First-principles data

GaInSe3 (space group No. 9) | PBEsol | theoretical bandgap energy: 0.8 eV
Al2AsGa3Sb4 (space group No. 160), uniaxial strain ∥ [0001]: -1.6% | PET-MAD-S 1.6 (machine-learned potential) | lowest ω_opt(Γ) (< 0 if imaginary): 33.07 1/cm
BeMgP4Si2 (space group No. 82) | r2SCAN | average volume per atom: 19 Å3/atom
Be3HgS4 (space group No. 65) | HSE06 | average volume per atom: 15 Å3/atom